At the rev-vdW-DF2//r²SCAN+rVV10 level, SiH3(NiPr2) adsorbate on a fluorinated anatase TiO2(101) slab with 5.2 nm⁻² terminal F and 5.2 nm⁻² bridging F (undissociated, 0.86 molecules/nm²) (remark: not checked against measurements; the gap nearly closes, so it's sensitive to the cell and method) shows an adsorption energy E_ads (negative = exothermic) of -0.80 eV.
At the r²SCAN+rVV10//rev-vdW-DF2 level, c-CH2CH2CH2CH2CH2/Rh(100) (remark: the same calculation in rev-vdW-DF2 missed its lab check) shows an E_ads (negative if bound) of -0.84 eV and a ΔEf [CH4(g)/H2(g) reference] of 3.08 eV.
At the rev-vdW-DF2//r²SCAN+rVV10 level, NO on pristine hexagonal wurtzite ZnO(10-10) (undissociated, 0.75 molecules/nm²) (remark: not checked against measurements) shows an adsorption energy E_ads (negative = exothermic) of -0.54 eV.
According to rev-vdW-DF2, Ru(Me-amd)2(CO)2 adsorbed on Al-terminated RuAl(100) precovered with 14.9 Al per nm² (1.61 nm² cell, Me-amd: N,N'-dimethylacetamidinate) (remark: this method missed its lab check on clean surfaces; the surface itself rearranges; the layer is metastable) has an E_ads (negative if bound) of -2.23 eV.
According to RPBE//rev-vdW-DF2, SiH3CH3 adsorbed on (111)-oriented, Ni/Si-terminated NiSi after prior adsorption of 8.6 CO per nm² (periodic surface cell of 1.16 square nanometres) (remark: the same calculation in rev-vdW-DF2 missed its lab check on clean surfaces; the surface itself rearranges) has an E_ads (negative if bound) of 0.31 eV and a weakening of adsorption relative to the clean surface (positive if weaker) of 0.16 eV.
At the r²SCAN+rVV10 level, NF3/freestanding 1L-MoS2 with V_S in the top S plane at a concentration of 1 per 16 sites of that plane (undissociated, 0.72 molecules/nm²) (remark: not checked against measurements; at best metastable, as a reacted form is lower in r2SCAN+rVV10) shows an adsorption energy E_ads (negative = exothermic) of -0.22 eV.
According to rev-vdW-DF2//r²SCAN+rVV10, BCl3 adsorbed on As-S dimer-terminated GaAs(100)-(2×2) (undissociated, 0.78 molecules/nm²) (remark: not checked against measurements) has an adsorption energy E_ads (negative = exothermic) of -0.55 eV.
At the r²SCAN+rVV10 level, octafluorocyclobutane adsorbed on aminated monoclinic HfO2(001), with 3.8 bridging NH2 and 3.8 bridging OH per nm² (coverage 0.95 per nm², intact) (remark: not checked against measurements; the surface is metastable, as it has a lower form) shows an adsorption energy E_ads (negative = exothermic) of -0.50 eV.
According to optB88-vdW//rev-vdW-DF2, adsorbed AlI on the Al/Cu-terminated (001) facet of the η2 phase of CuAl (lattice parameters a > c > b) (remark: the same calculation in rev-vdW-DF2 missed its lab check) has an E_ads (negative if bound) of -2.11 eV and a formation energy relative to Al(s), HI(g) and H2(g) of -1.79 eV.
At the RPBE//rev-vdW-DF2 level, Si2H6 adsorbed on Si-terminated MnP-type RhSi(011) (axes b < a < c) precovered with 4.4 PF3 per nm² (periodic surface cell of 1.58 square nanometres) (remark: the same calculation in rev-vdW-DF2 missed its lab check on clean surfaces; an adsorbed state may be short-lived) shows an E_ads (negative if bound) of 0.19 eV.
According to HSE06-D3//r²SCAN+rVV10, GaMe3 adsorbed on GaN(10-10), with one NH2 on each top Ga and one H on each top N (undissociated, 1.01 molecules/nm²) (remark: not checked against measurements) has an adsorption energy E_ads (negative = exothermic) of -1.21 eV.
According to RPBE, CH4 adsorbed at the bare (110) facet of IrO2 (undissociated, 0.83 molecules/nm²) (remark: the same calculation in r2SCAN+rVV10 missed its lab check; the thin slab distorts) has an adsorption energy E_ads (negative = exothermic) of -0.11 eV.
At the r²SCAN+rVV10 level, SiH2(NEt2)2 adsorbed on bare Pt(111) (undissociated, 0.60 molecules/nm²) (remark: this method missed its lab check; at best metastable, as a reacted form is lower in r2SCAN+rVV10) shows an adsorption energy E_ads (negative = exothermic) of -1.69 eV.
At the optB88-vdW//rev-vdW-DF2 level, Ir(EtCp)(cod) adsorbed on Ir(211) precovered with 5.5 H per nm² (1.82 nm² cell, cod: 1,5-cyclooctadiene) (remark: the same calculation in rev-vdW-DF2 missed its lab check on clean surfaces; an adsorbate's ring lies on the surface, and has nearly left its metal) shows an E_ads (negative if bound) of -2.74 eV and a weakening of adsorption relative to the clean surface (positive if weaker) of 1.41 eV.
At the r²SCAN+rVV10//rev-vdW-DF2 level, SiH4* on Si-terminated IrSi(011) (b < a < c) at a preadsorbed Cl coverage of 8.9 nm⁻² (periodic surface cell of 1.57 square nanometres) (remark: the same calculation in rev-vdW-DF2 missed its lab check on clean surfaces) shows an E_ads (negative if bound) of -0.18 eV.
According to rev-vdW-DF2, Al(C2H5)3 on the Al/Sc-terminated (111) surface of Al3Sc at an initial Br coverage of 6.9 atoms nm⁻² (periodic surface cell of 1.16 square nanometres) (remark: this method missed its lab check on clean surfaces) has an E_ads (negative if bound) of -0.61 eV.
According to r²SCAN+rVV10//rev-vdW-DF2, Si2Cl6 adsorbed on Si-terminated NbSi2(10-12) precovered with 3.9 Si per nm² (1.53 nm² cell) (remark: the same calculation in rev-vdW-DF2 missed its lab check on clean surfaces; the search may have missed a lower arrangement of the layer) has an E_ads (negative if bound) of -0.62 eV and a weakening of adsorption relative to the clean surface (positive if weaker) of -0.07 eV.
At the RPBE-D3//r²SCAN+rVV10 level, Ru(acac)3 adsorbed on Si0.5Ge0.5(100)-(2×1), with one H on each dimer atom (undissociated, 0.41 molecules/nm²) (remark: not checked against measurements; one random arrangement of the alloy) shows an adsorption energy E_ads (negative = exothermic) of -0.65 eV.
At the HSE06-D3//r²SCAN+rVV10 level, atomic N adsorbed on fluorinated bixbyite Y2O3(111), with 9.3 F per nm² (coverage 0.52 per nm²) (remark: not checked against measurements; one of several forms of this termination; a bond of the surface opens) shows an adsorption energy E_ads (negative = exothermic) of -1.60 eV and an adsorption energy E_ads, with ½ E(N2) as the adsorbate reference of 3.31 eV.
At the rev-vdW-DF2 level, HCl on the Al-terminated (110) surface of γ-TiAl bearing 11.0 Cl atoms per nm² (periodic surface cell of 1.37 square nanometres) (remark: this method missed its lab check on clean surfaces; the surface itself rearranges; the layer rearranges into a lower form than its reference; may include a further rebuilding of the surface; the layer is metastable) shows an E_ads (negative if bound) of -0.18 eV and a weakening of adsorption relative to the clean surface (positive if weaker) of 0.07 eV.
At the RPBE//rev-vdW-DF2 level, Ru(CH2CHCHCH2)(PhEt) adsorbed on Ru(0001) (PhEt: ethylbenzene) (remark: the same calculation in rev-vdW-DF2 missed its lab check; a bond is so stretched that an adsorbate may be little more than its pieces) shows an E_ads (negative if bound) of -0.74 eV.
At the ωB97M-V//r²SCAN+rVV10 level, NH2 adsorbate on fluorinated hexagonal La2O3(0001), σ(F) = 15.0 nm⁻² (undissociated, 0.83 molecules/nm²) (remark: not checked against measurements; one of several forms of this termination; the surface is metastable, as it has a lower form) shows an adsorption energy E_ads (negative = exothermic) of -0.75 eV.
According to rev-vdW-DF2, SiCl2F2 adsorbed on Ru/Si-terminated CsCl-type RuSi(110) precovered with 12.3 F per nm² (0.97 nm² cell) (remark: this method missed its lab check on clean surfaces; the surface itself rearranges; the layer rearranges into a lower form than its reference; the layer has a lower arrangement that the search missed; may include a further rebuilding of the surface) has an E_ads (negative if bound) of -0.46 eV and a weakening of adsorption relative to the clean surface (positive if weaker) of -0.12 eV.
According to optB88-vdW//rev-vdW-DF2, a CoH(PF3)4 adsorbate on Si-terminated CoSi2(111) bearing 5.4 Cl atoms nm⁻² (periodic surface cell of 1.49 square nanometres) (remark: the same calculation in rev-vdW-DF2 missed its lab check on clean surfaces) has an E_ads (negative if bound) of -1.02 eV and a weakening of adsorption relative to the clean surface (positive if weaker) of -0.28 eV.